Computed values

[HSE06 on r2SCAN geometries] amorphous InGaZnO4, Ga atom (neighbours O at 1.82, 1.85, 1.86 and 1.92 Å; nearest metal Zn at 2.86 Å; 4.12 Å from the defect) at an O vacancy (charge +1; the missing O was bonded to 2 In and 1 Ga; nearest metals In at 1.7 Å, Ga at 1.9 Å, In at 2.3 Å, Ga at 3.7 Å and Ga at 3.7 Å) (remark: a learned potential made the glass; this form is never the stable one in HSE06): s-like net spin within the atom's PAW radius = 0.003 electrons, spin-up minus spin-down p occupancy of the atom's PAW sphere = 0.004 electrons, d spin density integrated over the atom's PAW sphere = 0.001 electrons
[optB88-vdW//rev-vdW-DF2] SiH3Cl* dissociation to SiH2Cl* + H* over Si-precovered, Si-terminated tetragonal MoSi2(112) (16.9 adatoms/nm²), A = 1.24 nm² (remark: the same calculation in rev-vdW-DF2 missed its lab check on clean surfaces' barriers; the surface itself rearranges; the layer rearranges into a lower form than its reference; the layer has a lower arrangement that the search missed; counts from the reactant's rearranged layer): activation barrier relative to the adsorbed reactant = 0.35 eV, activation barrier for the back reaction starting from separately adsorbed products = 1.66 eV
[RPBE-D3//r2SCAN+rVV10] AlMe3 adsorbed on α-cristobalite SiO2(101) with 4.9 NH2 per nm², coverage 0.61 per nm², intact (remark: not checked against measurements; counts from the monomer, though the vapour can be largely dimers; the surface is metastable, as it has a lower form): ΔE_ads (negative means binding) = -1.38 eV
[r2SCAN-D4//ωB97X-D3(BJ)] gaseous InMe2(iBu), name: isobutyldimethylindium (remark: not checked against measurements): vertical IE = 8.18 eV, adiabatic ionization energy (AIE) = 7.28 eV, EA_ad = 0.40 eV, anion VDE = 1.08 eV
[r2SCAN meta-GGA] polar orthorhombic (Pca21) Hf0.5Zr0.5O2 with V on 6.25% of the cation sites and N on 3.12% of the anion sites, stress-free, one quasi-random Hf15Zr15V2O62N2 cell, uniform polarization reversal through the tetragonal structure (remark: not checked against measurements): polarization switching barrier = 57.8 meV per formula unit, energy of the switched state relative to the initial state, with the dopant sites unchanged = 12.6 meV per formula unit, Ps along c (ΔP/2) = 47.1 μC cm⁻²
[HSE06 ΔSCF on r2SCAN+rVV10 geometries] hydroxylated (-111) surface of monoclinic ZrO2 with 4.5 bridging OH groups per nm², surface Zr atom (bonded to 7 O; 1.6 Å below the adsorbate-free surface's top heavy atom) beside reacted HCOOH (split into CHO2 (on Zr) and H (on O)), θ = 0.75 nm⁻² (remark: its lab check passed, but had no case like this; other products may be lower; less sure for a transition metal in a compound): Zr 3d5/2 binding energy shift relative to the substrate peak = -0.23 eV
[PBEsol on HSE06 geometries] alpha-Al2O3 (R-3c), C on Al's site next to a vacancy of Al, charge 0, spin 1, about C1 symmetry, nucleus: Al with 6 O at 1.84 to 1.98 Å, 1.87 Å from the atom with the most spin (remark: the ground state is unsure; the isotropic part lacks core polarization): ²⁷Al isotropic hyperfine coupling constant = -9.30 MHz, axial part b of the aluminum-27 hyperfine interaction (A∥ = A_iso + 2b) = 0.37 MHz
[harmonic transition-state theory on rev-vdW-DF2] surface reaction SiCl2OCH(CH2N(CH3)2)(CH3)(ads) → dmap(ads) + SiCl2(ads) on δ-Ni2Si(100) (Ni termination, b < a < c), dmap: 1-dimethylamino-2-propoxide (remark: this method missed its lab check on barriers; the barrier may be too low, as DFT didn't follow the whole path): 200 °C forward rate constant, log10(k/s⁻¹) = 0.5, 300 °C forward rate constant, log10(k/s⁻¹) = 2.6, 400 °C forward rate constant, log10(k/s⁻¹) = 4.1, log10 of the site-normalized backward rate constant in s⁻¹ at unit coverages, 300 °C = 6.1
[LAK on r2SCAN geometries] amorphous 2:1:2 indium-gallium-zinc oxide, O atom (bonded to 2 In and 2 Zn; 3.73 Å from the defect) at interstitial H (charge +1; as a hydroxyl; nearest metals In at 2.5 Å, In at 2.7 Å, In at 2.8 Å, Zn at 2.8 Å and In at 2.9 Å) (remark: such values missed their lab check; a learned potential made the glass; includes a lasting rearrangement of the glass): electric quadrupole coupling constant C_Q of the O-17 nucleus = -1.12 MHz
[transition-state theory on HSE06-D3(BJ)//r2SCAN+rVV10] a-Si3N4 with 4.3 NH2/nm² and 4.3 NH/nm², reaction N-H* + Hf(NMe2)4 → N-Hf(NMe2)3* + HNMe2 (Hf(NMe2)4 = tetrakis(dimethylamido)hafnium) at a full inhibitor layer of pivalic acid (bound by tBuCOOH + NH2* → C5H9O2* + NH3; 3.4 per nm²), less one molecule per cell,, lateral cell area 1.16 nm², under 10 Pa of gas (remark: not checked against measurements; its edge-sharing tetrahedra may be unusually reactive; one patch of a glass that a learned potential made; the slab has a lower form; with estimated vibrations): log10 of the net rate per site in s⁻¹ at 150 °C, ignoring competing reactions = -28.9, log10 of the net rate per site in s⁻¹ at 250 °C, ignoring competing reactions = -24.6, log10 of the net rate per site in s⁻¹ at 350 °C, ignoring competing reactions = -21.7
[r2SCAN meta-GGA] amorphous 1:3:2 indium-gallium-zinc oxide, Zn atom (bonded to 4 O; 3.80 Å from the defect) at an O vacancy (charge +2; the missing O was bonded to 1 In, 1 Ga and 1 Zn; nearest metals Zn at 2.4 Å, In at 2.5 Å, Ga at 2.8 Å, Zn at 3.1 Å and Zn at 3.3 Å) (remark: not checked against measurements; a learned potential made the glass; without the cell's charged background, about 0.2 eV higher per unit of positive charge; with the core hole its sign may differ): ΔEB(Zn 1s, initial state) with respect to the pristine-film Zn average = -0.28 eV, Zn 1s binding energy shift without final-state effects, relative to the same atom in the absence of the defect = -0.32 eV
[r2SCAN+rVV10] initially clean Mo(100) after adsorption of 20.2 F atoms per nm², cell area 0.79 nm² (remark: a rebuilt layer, which a real surface needn't reach; from a provisional projection; r2SCAN+rVV10's magnetism here may be an artefact): mean ICOHP for F-Mo pairs where the added F binds to 2 Mo = -2.96 eV, mean ICOBI per F–Mo bond, added F with 2 Mo neighbors = 0.33